Computed values

LuSbP (C2) by PBEsol => average first-shell bond length around the P site 2.865 Å
P4O3S3 (C2) by PBE+D3(BJ) => average first-shell bond length around the P site 1.679 Å
YGa2AlP4 (Pm) by LDA => average first-shell bond length around the P site 2.421 Å
PSeS (C2/m) by PBE+D3(BJ) => average first-shell bond length around the P site 2.725 Å
SnGeSi4P8 (Pm) by PBE => average first-shell bond length around the P site 2.344 Å
LaP3O8 (Cm) by PBEsol => average first-shell bond length around the P site 2.044 Å
Ga2AlBP4 (Cm) by r2SCAN (remark: doubtful: the result may have an error that comes from the set-up or the analysis) => average first-shell bond length around the P site 2.234 Å